r²SCAN predicts that trigonal Zr3PtS3Se5 (space group P3m1, no. 156) has an effective mass of electrons of 0.63 m_e.
r²SCAN gives tetragonal AgBS2 (space group I-42d, no. 122) an effective mass of electrons of 0.37 m_e.
vdW-DF-cx gives monoclinic InAt3 (space group C2/m, no. 12) an effective mass of electrons of 0.13 m_e.
mTASK predicts that CsLi2Sb (space group Pmmn) has an effective mass of electrons of 0.47 m_e.
DFT-LDA gives orthorhombic InAl4N5 (space group Imm2, no. 44) an effective mass of electrons of 0.32 m_e.
r²SCAN-L predicts that cubic aluminum orthovanadate (AlVO4) (space group F-43m, no. 216) has an effective mass of electrons of 3.59 m_e.
GAM gives rhombohedral CuGaC4PN3 (space group R3m, no. 160) (remark: doubtful) an effective mass of electrons of 2.03 m_e.
r²SCAN predicts that monoclinic Rb2KInBr4 (space group P2/m, no. 10) has an effective mass of electrons of 0.59 m_e.